When Cs2SrMnI5Br [I4mm] is calculated with DFT (LDA), the net magnetic moment μ is 0.50 Bohr magnetons per atom. When Y2MnRe3Al4C2 [Fmmm] is calculated with r2SCAN+rVV10, the net magnetic moment μ is 0.12 Bohr magnetons per atom. When FeCu2Ga4 [I4/mmm] (on the lattice of FeCu2Al4) is calculated with DFT-r2SCAN (remark: doubtful: the cells may be in different spin or electronic states, so their differences needn't come from the stated change), the net magnetic moment μ is 0.24 Bohr magnetons per atom. We ran DFT-PBEsol on Sr2Fe2OS2Cl2 [I4/mmm] (under uniaxial strain of +2% in the [001] direction, other dimensions fixed) and found that its net magnetic moment μ is 0.89 Bohr magnetons per atom. When K3LaTb2S6 [C2/m] is calculated with DFT-r2SCAN, the net magnetic moment μ is 1.00 Bohr magnetons per atom. We ran DFT-HSE06 on CrNi5 [F-43m] (remark: not the ground state) and found that its net magnetic moment μ is 1.32 Bohr magnetons per atom. We ran HISS on LaGdGa2Al6 [Amm2] and found that its net magnetic moment μ is 0.72 Bohr magnetons per atom. When Pd6FeCoAg4 [I4/mmm] is calculated with HSE12 (remark: not the ground state), the net magnetic moment μ is 0.60 Bohr magnetons per atom.